Simulation summary

MoNi3 (space group #194) / MACE-MPA-0 (machine-learned potential) / shear modulus (Hill average): 87.54 GPa / Young's modulus (Hill average): 229.9 GPa / elastic constant C11: 327.4 GPa / elastic constant C12: 144.3 GPa / elastic constant C13: 139.6 GPa / elastic constant C33: 345.4 GPa